Calculated properties

Calculations on B trapped at a vacancy in Co (cobalt metal) [#225] (FM, B coordinated by 12 Co) with RPBE (remark: not checked against measurements) yield a vacancy trapping energy of interstitial boron neglecting zero-point energy (positive when trapping is favorable) of 0.97 eV and an interstitial B–vacancy binding energy including zero-point energy (positive = attractive) of 1.07 eV.

Calculations on a Zn atom (bonded to 4 O; 2.57 Å from the defect) at interstitial H (charge -1; as a hydroxyl; nearest metals Zn at 2.3 Å, Zn at 2.5 Å, Zn at 2.6 Å, In at 2.7 Å and Ga at 3.3 Å) in InGaZnO<sub>4</sub> in the amorphous state with r2SCAN (remark: such values missed their lab check; a learned potential made the glass; it may ionize in a larger cell; metals trap two of the electrons, and in HSE06 such forms are almost never as stable as charge +1) yield a ⁶⁷Zn NMR quadrupolar coupling parameter C_Q of -18.0 MHz and an asymmetry parameter η of the electric field gradient tensor of 0.87.

With transition-state theory on rev-vdW-DF2//r2SCAN+rVV10 (no better than guessing on published processes), we obtain for the initial uptake of tricarbonyl(trimethylenemethane)ruthenium after the inhibitor (dimethylamino)trimethylsilane (100 Pa; a full layer wherever it stays) on bare Ru(0001) versus amorphous SiO2 with 4.1 F per nm² (P<sub>prec</sub> = 10 Pa) (remark: this method missed its lab check on sticking probabilities; first steps on ideal surfaces, not a film's selectivity; one patch of a glass that a learned potential made; the slab has a lower form; this approach missed its lab check on selectivity; uptake on Ru(0001) is rough; uptake on fluorinated SiO2 is rough) a log10 of the uptake rate on Ru(0001) over that on fluorinated SiO2 (150 °C) of 3.4, a log10 of the uptake rate on Ru(0001) over that on fluorinated SiO2 (250 °C) of 2.4 and a log10 of the uptake rate on Ru(0001) over that on fluorinated SiO2 (350 °C) of 1.7.

With HSE06 on r2SCAN geometries, we obtain for an O atom (bonded to 1 In, 1 Ga and 2 Zn; to 1 In, 1 Ga and 1 Zn without the defect; 3.96 Å from the defect) at an O vacancy holding two H (charge +2; as one H on metal and a hydroxyl; the missing O was bonded to 2 In and 2 Zn; nearest metals In at 2.0 Å, Zn at 2.5 Å, In at 2.8 Å, Zn at 3.1 Å and Zn at 3.5 Å) in amorphous multicomponent oxide with In, Ga and Zn cations in a mole ratio of 1:1:2 (remark: such values missed their lab check; a learned potential made the glass) a ¹⁷O quadrupole coupling C_Q (eQV_zz/h) of -2.93 MHz.